## Sn2HfTeSe5, atomically thin sheet
DFT (LDA) results
remark: doubtful: it includes the strain energy of another functional's geometry
enthalpy of mixing from the two-dimensional end members HfSn2Se6 and HfSn2Te6 of the same structure type: -1.833 meV/atom